Calculated properties

Ga2SiO5 (Pnnm), -0.5% biaxial strain in the (010) plane by PBE → cell parameter a 8.063 Å, b-axis lattice constant 8.271 Å, c-axis length 5.793 Å, calculated density 4.255 g cm⁻³, mean NN distance 1.747 Å, minimum first-shell coordination distance d_min of O 1.645 Å
Hf2V2S3Se5, ultrathin sheet, using the Hf2Sn2S3Se5 cell parameters by PBEsol → mean NN distance 2.485 Å, thickness between the outermost atoms 3.044 Å, mean V-site bond distance (CN = 6) 2.531 Å
IrNi3Si8 (Cmmm) by SCAN → average DOS within approximately ±0.4 eV of the Fermi level 0.232 states/eV per atom
gamma-Co2SiO4, treated as non-magnetic by PBE → cell parameter a 8.011 Å, calculated density 5.425 g cm⁻³, mean NN distance 1.783 Å [experimental value: Co2SiO4 (spinel, Fd-3m): a = 8.14 Å (high-pressure phase), density 5.17 g/cm³]